First-principles data

With r2SCAN meta-GGA, we obtain for Nb_Si at a 90° Si-core Shockley partial on the (0001) basal plane of hexagonal silicon carbide (SiC) (space group P6_3mc, No. 186) (4H polytype, Burgers vector 1/3⟨1-100⟩, line along ⟨11-20⟩, glide plane (0001), core structure: glide set, with the double-period reconstruction, one defect per 12.3 Å of line) a nearest-neighbor distance of Nb at the dislocation core, charge state +1 of 2.05 Å, a Löwdin charge on Nb at the dislocation core in charge state +1 of 1.23 e, a distance r from the core center, most stable site, charge state +1 of 2.0 Å and a ΔV/V (Voronoi) of its most favorable site in the clean core (q = +1) of 8.1 %.